Calculated properties

At the PBEsol+DMFT level, TiNbPt2Si2 in Pmc21 (1 + 1 superlattice) shows a maximum dynamically screened moment of a d shell in the paramagnetic state of 0.189 μB, a largest instantaneous d-shell magnetic moment of 1.746 μB and a quasiparticle mass renormalization of 1.150.

At the PBEsol+DMFT level, PtNi3 in P63/mmc shows a maximum dynamically screened moment of a d shell in the paramagnetic state of 0.360 μB, a largest instantaneous d-shell magnetic moment of 1.060 μB and a quasiparticle mass renormalization of 2.080.